First-principles data

- Ga$_{5}$Sc$_{18}$AuO$_{36}$ [#2]: HSE theoretical band gap in the presence of spin-orbit coupling 3.07 eV, crystal density 4.65 g/cm3, decomposition energy (negative if stable) 39 meV atom⁻¹
- Sc4Zr2Nb4GeC8 [P2/m], interstitial He: revTPSS change in total magnetization of the cell upon insertion of one He atom 0.00 μB
- WSr$_{6}$O$_{6}$F$_{6}$ [#148], (0001) surface: r2SCAN+rVV10 valence band maximum below the vacuum level 5.57 eV
- Pd$_{2}$MgAs [#62], (201) surface: r²SCAN surface energy per unit area 0.89 J m⁻²
- NaSr6O6F [R-3]: GGA-PBEsol compression modulus 79 GPa
- Th3SnO7 [P4/nmm]: DD-r2SCANH with spin-orbit coupling theoretical electronic band gap 3.40 eV
- PtTm$_{2}$ [#62]: r²SCAN shear modulus of elasticity 27 GPa, Young's modulus (Y) 74 GPa
- Nb12Si11B [Amm2]: r²SCAN formation energy -0.61 eV atom⁻¹
- Th$_{2}$SiTe$_{2}$ [#164], element: Te: r2SCAN+D4 formation energy of a surface Te vacancy 2.65 eV
- AgHgF3 [R3c]: r²SCAN shear modulus of elasticity 14 GPa, Young's modulus (Y) 39 GPa
- Ba2MgSe3 [Pnma], (001) surface: band alignment in G0W0 (on r2SCAN's bands) (remark: from the mean of two faces 0.9 eV apart; about 0.6 eV less on a face of like energy) ionisation potential of the most stable crystal face from one-shot GW 6.00 eV, EA (G0W0) 2.36 eV
- MgCaBa$_{3}$Si$_{2}$N$_{6}$ [#43]: r²SCAN crystal density 4.73 g/cm3, decomposition energy (negative if stable) 25 meV atom⁻¹, cohesive energy E$_{c}$ 4.87 eV atom⁻¹
- Ni$_{2}$GeAs [#187]: r²SCAN compression modulus 153 GPa
- ZrAs$_{2}$ [#129], (111) surface: r²SCAN surface energy per unit area 0.93 J m⁻²
- HfY$_{2}$Ca$_{2}$Si$_{3}$O$_{13}$ [#2]: HSE theoretical minimum direct energy gap 6.94 eV
- PdBi [P63/mmc], (11-22) surface: RPBE COOH adsorption energy (RPBE) -0.10 eV, HCOO adsorption energy (RPBE) -0.30 eV, E$_{ads}$(COOH) − E$_{ads}$(HCOO) (RPBE) 0.21 eV
- AlBeZnLiSe$_{4}$ [#7]: r2SCAN+rVV10, without spin-orbit coupling, averaged at 300 K, over all directions average hole effective mass 1.20 m₀
- Al$_{2}$SrO$_{4}$ [#62], (110) surface: r²SCAN surface energy per unit area 1.18 J m⁻²
- Ti$_{3}$Cu$_{4}$O$_{8}$ [#166]: r²SCAN theoretical electronic band gap 0.93 eV
- CuMg(SO4)F [P-1]: r²SCAN net magnetization 0.00 μ_B/atom
- Ni3MnO6 [R3]: r2SCAN+U largest atomic magnetic moment 2.54 μB, magnetization 0.13 T, ferromagnetic stabilization energy relative to the lowest competing magnetic order -27.9 meV per magnetic atom
- RbMo2HgSb5 [I4/mcm]: r²SCAN theoretical electronic band gap 0.00 eV
- Al$_{2}$PbO$_{4}$ [#40]: r²SCAN formation energy -2.70 eV atom⁻¹
- SrNiO2 [Cmcm]: r²SCAN formation energy -2.04 eV atom⁻¹